Simulation summary

At the harmonic transition-state theory on RPBE//rev-vdW-DF2 level, the reaction RuCp2* + H* → Ru(Cp)* + CpH* on Ru(0001) precovered with 7.5 H per nm² (1.59 nm² of surface per periodic cell) (remark: the path may rise further; only an estimate, as no saddle converged; may be too fast, as any rise to the separated fragments isn't counted) shows a log10(k_f/s⁻¹) at 200 °C, per site at unit coverages of -9.5, a log10(k_f/s⁻¹) at 300 °C, per site at unit coverages of -5.6 and a log10(k_f/s⁻¹) at 400 °C, per site at unit coverages of -2.9. At the harmonic transition-state theory on RPBE//rev-vdW-DF2 level, the surface reaction MoO(OH)Cl2_ads → MoOCl2_ads + OH_ads over Mo(111) shows a log10 of the rate constant of the forward reaction in s⁻¹ at 200 °C of 10.3, a log10 of the rate constant of the forward reaction in s⁻¹ at 300 °C of 10.8, a log10 of the rate constant of the forward reaction in s⁻¹ at 400 °C of 11.3 and a log10(k_rev/s⁻¹) at 300 °C, per site at unit coverages of 7.0. At the harmonic transition-state theory on r²SCAN+rVV10//rev-vdW-DF2 level, the reaction CCHCCHCHCHCO* → CCHCHCHCCHC* + O* on Rh(111) (remark: the same calculation in rev-vdW-DF2 missed its lab check on barriers; the slab's lower magnetic state isn't used) shows a log10 of the rate constant of the forward reaction in s⁻¹ at 200 °C of -4.2, a log10 of the rate constant of the forward reaction in s⁻¹ at 300 °C of -1.2, a log10 of the rate constant of the forward reaction in s⁻¹ at 400 °C of 1.0 and a log10(k_rev/s⁻¹) at 300 °C, per site at unit coverages of -2.9.